Computed values

Compound  Symmetry  System  Functional  Remark  Result
Al<sub>5</sub>CuNbTi  No. 123  +1% biaxial strain in the (001) plane  DFT (PBEsol)  -  D(E) averaged from about 0.2 eV below to about 0.2 eV above E<sub>F</sub> 0.773 states/eV per atom; E<sub>strained</sub> − E<sub>unstrained</sub> 2.478 meV/atom; average in-plane normal stress (+ tensile, − compressive) 2.638 GPa
WHfCSi  No. 160  +2% uniaxial strain along [1-100]  DFT (PBEsol)  -  D(E) averaged from about 0.2 eV below to about 0.2 eV above E<sub>F</sub> 0.340 states/eV per atom; average Fermi velocity 3.838 10⁵ m/s; E<sub>strained</sub> − E<sub>unstrained</sub> 3.149 meV/atom; uniaxial normal stress (compression negative) 3.755 GPa
ordered TiSi<sub>0.5</sub>Ge<sub>0.5</sub>  No. 51  +3% biaxial strain in the (100) plane  DFT (PBEsol)  -  D(E) averaged from about 0.2 eV below to about 0.2 eV above E<sub>F</sub> 0.434 states/eV per atom; E<sub>strained</sub> − E<sub>unstrained</sub> 8.105 meV/atom; average in-plane normal stress (+ tensile, − compressive) 3.236 GPa
ZnIn5  R32  +1% biaxial strain in the (0001) plane, other dimensions held  DFT (PBEsol)  -  D(E) averaged from about 0.2 eV below to about 0.2 eV above E<sub>F</sub> 0.457 states/eV per atom; average in-plane normal stress (+ tensile, − compressive) 0.976 GPa
Al<sub>3</sub>Cu<sub>3</sub>Co  No. 160  -1.2% biaxial strain in the (0001) plane  DFT-LDA  -  D(E) averaged from about 0.2 eV below to about 0.2 eV above E<sub>F</sub> 0.524 states/eV per atom; DOS spin polarization near E<sub>F</sub> -3.76 %; largest local spin magnetic moment μ<sub>spin</sub> 0.363 μ_B
TiNbMo2  Imm2  +1.6% biaxial strain in the (001) plane  DFT (PBEsol)  -  D(E) averaged from about 0.2 eV below to about 0.2 eV above E<sub>F</sub> 0.926 states/eV per atom; E<sub>strained</sub> − E<sub>unstrained</sub> 6.600 meV/atom; average in-plane normal stress (+ tensile, − compressive) 4.054 GPa
ReNBr  No. 187  -  rVV10  -  D(E) averaged from about 0.2 eV below to about 0.2 eV above E<sub>F</sub> 0.643 states/eV per atom
ordered W<sub>0.625</sub>Mo<sub>0.375</sub>  No. 3  at 4 GPa  AM05  -  D(E) averaged from about 0.2 eV below to about 0.2 eV above E<sub>F</sub> 0.492 states/eV per atom
3R-niobium(IV) sulfide  -  +2.25% shear strain between [0001] and [11-20]  DFT-LDA  -  D(E) averaged from about 0.2 eV below to about 0.2 eV above E<sub>F</sub> 0.842 states/eV per atom; average Fermi velocity 2.643 10⁵ m/s; E<sub>strained</sub> − E<sub>unstrained</sub> 0.332 meV/atom; shear stress σ<sub>s</sub> 0.279 GPa
CoTi  No. 221  -  DFT (r2SCAN)  -  D(E) averaged from about 0.2 eV below to about 0.2 eV above E<sub>F</sub> 0.618 states/eV per atom; average Fermi velocity 4.101 10⁵ m/s; DOS spin polarization near E<sub>F</sub> 66.02 %; largest local spin magnetic moment μ<sub>spin</sub> 1.379 μ_B
NiSbTe<sub>4</sub>  No. 10  +1.6% biaxial strain in the (010) plane  SCAN  -  D(E) averaged from about 0.2 eV below to about 0.2 eV above E<sub>F</sub> 0.564 states/eV per atom
MnAu<sub>4</sub>O<sub>4</sub>  No. 121  -  DFT (PBE)  -  D(E) averaged from about 0.2 eV below to about 0.2 eV above E<sub>F</sub> 0.408 states/eV per atom; DOS spin polarization near E<sub>F</sub> 59.76 %; largest local spin magnetic moment μ<sub>spin</sub> 0.628 μ_B
HgRh<sub>2</sub>Na<sub>4</sub>Si  No. 160  -  DFT (r2SCAN)  -  D(E) averaged from about 0.2 eV below to about 0.2 eV above E<sub>F</sub> 0.391 states/eV per atom
NbZrHfN<sub>3</sub>  No. 44  +2% uniaxial strain along [100]  DFT-LDA  -  D(E) averaged from about 0.2 eV below to about 0.2 eV above E<sub>F</sub> 0.318 states/eV per atom
europium monotelluride  No. 225  -  DFT (PBEsol)  doubtful  D(E) averaged from about 0.2 eV below to about 0.2 eV above E<sub>F</sub> 0.730 states/eV per atom; DOS spin polarization near E<sub>F</sub> 83.28 %
Cd<sub>2</sub>PF  No. 166  -  DFT (PBEsol)  -  D(E) averaged from about 0.2 eV below to about 0.2 eV above E<sub>F</sub> 0.195 states/eV per atom; average Fermi velocity 4.678 10⁵ m/s
ordered WGe<sub>0.5</sub>Si<sub>1.5</sub>  No. 38  -  DFT (r2SCAN)  -  D(E) averaged from about 0.2 eV below to about 0.2 eV above E<sub>F</sub> 0.081 states/eV per atom
OsWTa<sub>2</sub>  No. 225  -  DFT (PBE)  -  D(E) averaged from about 0.2 eV below to about 0.2 eV above E<sub>F</sub> 0.268 states/eV per atom; average Fermi velocity 4.594 10⁵ m/s; Voigt–Reuss–Hill shear modulus 134.1 GPa; Young's modulus (Voigt–Reuss–Hill average) 345.6 GPa; C<sub>11</sub> 488.6 GPa; C<sub>12</sub> 165.2 GPa
Si<sub>2</sub>CGe  No. 156  at 4 GPa  rev-vdW-DF2  -  D(E) averaged from about 0.2 eV below to about 0.2 eV above E<sub>F</sub> 0.262 states/eV per atom; average Fermi velocity 6.092 10⁵ m/s
Si<sub>5</sub>C<sub>3</sub>Ge<sub>2</sub>  No. 160  -  GFN1-xTB (tight binding)  -  D(E) averaged from about 0.2 eV below to about 0.2 eV above E<sub>F</sub> 0.188 states/eV per atom
NiPtFeMn  No. 99  -  DFT (r2SCAN)  -  D(E) averaged from about 0.2 eV below to about 0.2 eV above E<sub>F</sub> 0.580 states/eV per atom; average Fermi velocity 4.608 10⁵ m/s; DOS spin polarization near E<sub>F</sub> -50.10 %; largest local spin magnetic moment μ<sub>spin</sub> 3.837 μ_B
TaSnPb<sub>2</sub>O<sub>6</sub>  No. 123  -  DFT (PBE)  -  D(E) averaged from about 0.2 eV below to about 0.2 eV above E<sub>F</sub> 0.294 states/eV per atom
BaCaNb2O6  Amm2  -  DFT (PBEsol)  -  D(E) averaged from about 0.2 eV below to about 0.2 eV above E<sub>F</sub> 0.255 states/eV per atom
ordered AlAs<sub>0.2</sub>Sb<sub>0.8</sub>  No. 123  -  DFT (PBE)  doubtful  D(E) averaged from about 0.2 eV below to about 0.2 eV above E<sub>F</sub> 0.456 states/eV per atom